Relaxed structures from a DFT study of O2 adsorbed on bare tetragonal SrTiO3(001), TiO2-ended

They can include metastable forms and reference structures, such as a clean host or a free molecule. Learned potentials proposed many of the starting structures, and made any amorphous part.

A slab (O66Sr16Ti24, net moment 2 μB), relaxed in r2SCAN+rVV10 with the first 40 atoms held:
106
Lattice="11.0046 0 0 0 11.0046 0 0 0 25" pbc="T T F"
O 1.368 1.44 5.019
O 4.113 1.425 5.011
O 6.871 1.44 5.019
O 9.615 1.425 5.011
O 1.376 4.192 5.007
O 4.133 4.176 5
O 6.878 4.192 5.007
O 9.636 4.176 5
O 1.368 6.943 5.019
O 4.113 6.928 5.011
O 6.871 6.943 5.019
O 9.615 6.928 5.011
O 1.376 9.694 5.007
O 4.133 9.679 5
O 6.878 9.694 5.007
O 9.636 9.679 5
Ti 2.747 2.672 5.094
Ti 8.249 2.672 5.094
Ti 5.495 5.42 5.092
Ti 10.997 5.42 5.092
Ti 2.747 8.175 5.094
Ti 8.249 8.175 5.094
Ti 5.495 10.922 5.092
Ti 10.997 10.922 5.092
Sr -0.001 2.709 6.84
Sr 5.502 2.709 6.84
Sr 2.739 5.46 6.839
Sr 8.241 5.46 6.839
Sr -0.001 8.211 6.84
Sr 5.502 8.211 6.84
Sr 2.739 10.963 6.839
Sr 8.241 10.963 6.839
O 5.492 0.015 6.94
O 10.994 0.015 6.94
O 2.755 2.787 6.94
O 8.258 2.787 6.94
O 5.492 5.518 6.94
O 10.994 5.518 6.94
O 2.755 8.29 6.94
O 8.258 8.29 6.94
O 1.497 1.288 8.883
O 7 1.289 8.881
O 4.249 1.533 8.89
O 9.751 1.533 8.893
Ti 2.746 2.669 8.894
Ti 8.25 2.669 8.894
O 1.254 4.039 8.898
O 6.755 4.041 8.898
O 4.003 4.284 8.91
O 9.504 4.283 8.91
Ti 5.477 5.422 8.895
Ti 10.98 5.422 8.903
O 1.498 6.792 8.884
O 7 6.792 8.882
O 4.25 7.035 8.891
O 9.751 7.035 8.893
Ti 2.747 8.171 8.894
Ti 8.249 8.171 8.894
O 1.252 9.543 8.898
O 6.755 9.543 8.899
O 4.003 9.788 8.906
O 9.504 9.787 8.908
Ti 5.478 10.925 8.893
Ti 10.98 10.923 8.894
O 2.76 2.75 10.85
O 2.763 8.262 10.848
O 0.012 0.02 10.851
O 5.515 0.023 10.85
Sr 5.476 2.732 10.948
O 8.257 2.751 10.851
O 0.015 5.522 10.852
O 5.518 5.525 10.851
Sr 5.477 8.233 10.949
O 8.259 8.258 10.85
Sr 2.718 10.981 10.95
Sr 8.221 10.981 10.948
Sr 10.98 2.733 10.951
Sr 2.714 5.479 10.954
Sr 8.223 5.479 10.951
Sr 10.982 8.228 10.954
Ti 2.675 2.738 12.696
Ti 8.172 2.736 12.697
Ti 5.425 5.494 12.696
Ti 10.919 5.489 12.716
Ti 2.675 8.244 12.695
Ti 8.174 8.245 12.696
Ti 5.424 10.997 12.695
Ti 10.927 10.996 12.696
O 1.419 1.386 12.788
O 4.169 1.366 12.788
O 6.921 1.385 12.79
O 9.67 1.365 12.788
O 1.437 4.13 12.774
O 4.188 4.122 12.774
O 6.937 4.132 12.783
O 9.688 4.12 12.769
O 1.424 6.894 12.777
O 4.17 6.868 12.789
O 6.923 6.89 12.79
O 9.67 6.868 12.781
O 1.435 9.637 12.782
O 4.189 9.624 12.774
O 6.937 9.636 12.78
O 9.69 9.623 12.777
O 0.085 5.56 15.174
O 0.584 6.462 15.796

A slab (O66Sr16Ti24, net moment 2 μB), relaxed in r2SCAN+rVV10 with the first 40 atoms held:
106
Lattice="11.0046 0 0 0 11.0046 0 0 0 25" pbc="T T F"
O 1.368 1.44 5.019
O 4.113 1.425 5.011
O 6.871 1.44 5.019
O 9.615 1.425 5.011
O 1.376 4.192 5.007
O 4.133 4.176 5
O 6.878 4.192 5.007
O 9.636 4.176 5
O 1.368 6.943 5.019
O 4.113 6.928 5.011
O 6.871 6.943 5.019
O 9.615 6.928 5.011
O 1.376 9.694 5.007
O 4.133 9.679 5
O 6.878 9.694 5.007
O 9.636 9.679 5
Ti 2.747 2.672 5.094
Ti 8.249 2.672 5.094
Ti 5.495 5.42 5.092
Ti 10.997 5.42 5.092
Ti 2.747 8.175 5.094
Ti 8.249 8.175 5.094
Ti 5.495 10.922 5.092
Ti 10.997 10.922 5.092
Sr -0.001 2.709 6.84
Sr 5.502 2.709 6.84
Sr 2.739 5.46 6.839
Sr 8.241 5.46 6.839
Sr -0.001 8.211 6.84
Sr 5.502 8.211 6.84
Sr 2.739 10.963 6.839
Sr 8.241 10.963 6.839
O 5.492 0.015 6.94
O 10.994 0.015 6.94
O 2.755 2.787 6.94
O 8.258 2.787 6.94
O 5.492 5.518 6.94
O 10.994 5.518 6.94
O 2.755 8.29 6.94
O 8.258 8.29 6.94
O 1.496 1.288 8.883
O 7.001 1.288 8.88
O 4.25 1.53 8.892
O 9.751 1.532 8.893
Ti 2.746 2.67 8.904
Ti 8.248 2.67 8.894
O 1.253 4.041 8.899
O 6.756 4.04 8.898
O 4.004 4.283 8.91
O 9.505 4.283 8.909
Ti 5.478 5.423 8.894
Ti 10.98 5.424 8.893
O 1.497 6.791 8.881
O 7 6.791 8.879
O 4.248 7.034 8.891
O 9.751 7.034 8.891
Ti 2.746 8.172 8.894
Ti 8.247 8.174 8.893
O 1.253 9.542 8.897
O 6.756 9.542 8.895
O 4.003 9.785 8.911
O 9.506 9.786 8.91
Ti 5.477 10.927 8.894
Ti 10.981 10.926 8.893
O 5.523 0.019 10.849
O 5.522 5.53 10.848
O 0.014 0.02 10.851
O 2.759 2.751 10.852
O 8.258 2.752 10.851
O 0.012 5.527 10.85
Sr 8.22 5.479 10.948
Sr 5.476 8.235 10.948
Sr 10.979 8.235 10.947
O 2.755 8.254 10.851
O 8.258 8.255 10.85
Sr 8.221 10.982 10.948
Sr 5.471 2.732 10.954
Sr 10.98 2.732 10.95
Sr 2.719 5.476 10.951
Sr 2.719 10.986 10.954
Ti 2.663 2.742 12.718
Ti 8.175 2.741 12.697
Ti 5.426 5.497 12.693
Ti 10.923 5.5 12.695
Ti 2.673 8.243 12.696
Ti 8.173 8.244 12.696
Ti 5.425 10.996 12.694
Ti 10.923 10.994 12.695
O 1.418 1.386 12.786
O 4.173 1.36 12.779
O 6.923 1.387 12.793
O 9.672 1.365 12.788
O 1.432 4.132 12.775
O 4.191 4.127 12.762
O 6.937 4.133 12.783
O 9.69 4.122 12.773
O 1.42 6.887 12.79
O 4.169 6.869 12.787
O 6.923 6.889 12.789
O 9.671 6.869 12.787
O 1.434 9.635 12.783
O 4.188 9.623 12.771
O 6.938 9.634 12.782
O 9.689 9.623 12.772
O 2.943 2.767 15.162
O 4.01 2.815 15.717

A slab (O66Sr16Ti24, net moment 2 μB), relaxed in r2SCAN+rVV10 with the first 40 atoms held:
106
Lattice="11.0046 0 0 0 11.0046 0 0 0 25" pbc="T T F"
O 1.368 1.44 5.019
O 4.113 1.425 5.011
O 6.871 1.44 5.019
O 9.615 1.425 5.011
O 1.376 4.192 5.007
O 4.133 4.176 5
O 6.878 4.192 5.007
O 9.636 4.176 5
O 1.368 6.943 5.019
O 4.113 6.928 5.011
O 6.871 6.943 5.019
O 9.615 6.928 5.011
O 1.376 9.694 5.007
O 4.133 9.679 5
O 6.878 9.694 5.007
O 9.636 9.679 5
Ti 2.747 2.672 5.094
Ti 8.249 2.672 5.094
Ti 5.495 5.42 5.092
Ti 10.997 5.42 5.092
Ti 2.747 8.175 5.094
Ti 8.249 8.175 5.094
Ti 5.495 10.922 5.092
Ti 10.997 10.922 5.092
Sr -0.001 2.709 6.84
Sr 5.502 2.709 6.84
Sr 2.739 5.46 6.839
Sr 8.241 5.46 6.839
Sr -0.001 8.211 6.84
Sr 5.502 8.211 6.84
Sr 2.739 10.963 6.839
Sr 8.241 10.963 6.839
O 5.492 0.015 6.94
O 10.994 0.015 6.94
O 2.755 2.787 6.94
O 8.258 2.787 6.94
O 5.492 5.518 6.94
O 10.994 5.518 6.94
O 2.755 8.29 6.94
O 8.258 8.29 6.94
O 1.475 1.283 8.889
O 6.999 1.294 8.882
O 4.253 1.503 8.91
O 9.742 1.525 8.902
Ti 8.258 2.667 8.892
O 6.76 4.047 8.904
O 1.246 4.057 8.92
O 4.014 4.276 8.903
O 9.5 4.279 8.899
Ti 5.487 5.419 8.888
Ti 10.976 5.427 8.89
O 1.486 6.8 8.888
O 6.988 6.797 8.892
O 4.237 7.026 8.895
O 9.736 7.037 8.867
Ti 2.751 8.17 8.891
Ti 8.248 8.188 8.884
O 1.255 9.544 8.897
O 6.769 9.541 8.866
O 4.011 9.77 8.915
O 9.513 9.781 8.919
Ti 0.001 10.935 8.887
Ti 5.474 10.933 8.89
Ti 2.752 2.68 8.991
O 2.751 2.756 10.844
O 10.938 5.59 10.837
O 5.576 10.969 10.839
O 0.007 0.022 10.865
Sr 0.047 2.717 10.949
Sr 5.452 2.715 10.943
O 8.252 2.764 10.857
Sr 2.731 5.42 10.932
O 5.503 5.533 10.855
Sr 8.232 5.471 10.914
Sr 5.494 8.226 10.909
Sr 10.988 8.226 10.908
O 2.741 8.268 10.856
O 8.246 8.267 10.858
Sr 8.239 10.969 10.915
Sr 2.74 0.018 10.95
O 4.178 1.336 12.662
Ti 8.245 2.696 12.69
O 1.33 4.202 12.659
Ti 5.474 5.435 12.693
Ti 10.978 5.459 12.678
Ti 2.736 8.194 12.688
Ti 8.213 8.21 12.704
Ti 10.993 10.946 12.7
Ti 5.462 10.976 12.684
O 1.388 1.418 12.8
O 6.901 1.408 12.797
O 9.639 1.414 12.798
O 4.144 4.153 12.766
O 6.879 4.166 12.788
O 9.619 4.172 12.785
O 1.365 6.933 12.791
O 4.114 6.899 12.794
O 6.871 6.917 12.799
O 9.613 6.929 12.824
O 4.159 9.63 12.777
O 1.392 9.679 12.8
O 6.918 9.654 12.826
O 9.652 9.666 12.791
Ti 2.709 2.698 13.013
O 3.22 2.3 14.912
O 2.312 3.239 14.903

A slab (O66Sr16Ti24, net moment 2 μB), relaxed in r2SCAN+rVV10 with the first 40 atoms held:
106
Lattice="11.0046 0 0 0 11.0046 0 0 0 25" pbc="T T F"
O 1.368 1.44 5.019
O 4.113 1.425 5.011
O 6.871 1.44 5.019
O 9.615 1.425 5.011
O 1.376 4.192 5.007
O 4.133 4.176 5
O 6.878 4.192 5.007
O 9.636 4.176 5
O 1.368 6.943 5.019
O 4.113 6.928 5.011
O 6.871 6.943 5.019
O 9.615 6.928 5.011
O 1.376 9.694 5.007
O 4.133 9.679 5
O 6.878 9.694 5.007
O 9.636 9.679 5
Ti 2.747 2.672 5.094
Ti 8.249 2.672 5.094
Ti 5.495 5.42 5.092
Ti 10.997 5.42 5.092
Ti 2.747 8.175 5.094
Ti 8.249 8.175 5.094
Ti 5.495 10.922 5.092
Ti 10.997 10.922 5.092
Sr -0.001 2.709 6.84
Sr 5.502 2.709 6.84
Sr 2.739 5.46 6.839
Sr 8.241 5.46 6.839
Sr -0.001 8.211 6.84
Sr 5.502 8.211 6.84
Sr 2.739 10.963 6.839
Sr 8.241 10.963 6.839
O 5.492 0.015 6.94
O 10.994 0.015 6.94
O 2.755 2.787 6.94
O 8.258 2.787 6.94
O 5.492 5.518 6.94
O 10.994 5.518 6.94
O 2.755 8.29 6.94
O 8.258 8.29 6.94
O 1.497 1.289 8.883
O 7 1.289 8.88
O 4.248 1.533 8.892
O 9.751 1.533 8.891
Ti 2.746 2.67 8.894
Ti 8.248 2.671 8.893
O 1.252 4.04 8.896
O 6.755 4.039 8.894
O 4.003 4.284 8.909
O 9.505 4.284 8.909
Ti 5.477 5.423 8.894
Ti 10.981 5.423 8.893
O 1.496 6.79 8.883
O 7 6.791 8.881
O 4.25 7.033 8.893
O 9.751 7.035 8.892
Ti 2.747 8.173 8.903
Ti 8.249 8.172 8.894
O 1.252 9.544 8.899
O 6.755 9.542 8.898
O 4.003 9.787 8.909
O 9.504 9.786 8.909
Ti 5.478 10.925 8.894
Ti 10.98 10.925 8.894
O 5.519 0.025 10.849
O 5.522 5.519 10.848
O 0.011 0.025 10.851
Sr 5.477 2.732 10.949
Sr 10.98 2.732 10.948
O 2.755 2.756 10.851
O 8.258 2.753 10.85
O 0.014 5.522 10.851
Sr 8.221 5.479 10.949
O 2.759 8.256 10.852
O 8.26 8.255 10.851
Sr 8.22 10.981 10.949
Sr 2.72 5.484 10.954
Sr 5.473 8.233 10.953
Sr 10.982 8.234 10.951
Sr 2.719 10.979 10.951
Ti 2.674 2.741 12.697
Ti 8.174 2.741 12.697
Ti 5.426 5.494 12.694
Ti 10.925 5.492 12.695
Ti 2.666 8.248 12.717
Ti 8.176 8.243 12.697
Ti 5.425 10.999 12.694
Ti 10.923 11.001 12.695
O 1.42 1.386 12.788
O 4.169 1.366 12.786
O 6.923 1.386 12.788
O 9.671 1.367 12.788
O 1.435 4.134 12.786
O 4.188 4.12 12.774
O 6.939 4.131 12.783
O 9.69 4.12 12.771
O 1.419 6.888 12.784
O 4.173 6.862 12.777
O 6.923 6.888 12.79
O 9.672 6.867 12.789
O 1.432 9.635 12.776
O 4.189 9.627 12.765
O 6.937 9.634 12.781
O 9.69 9.625 12.774
O 2.833 8.165 15.171
O 3.043 7.156 15.793
